Simulation summary

With r²SCAN, we obtain for ZrPd6Zn [P4/mmm] an atomic volume of 15.3 A^3/atom.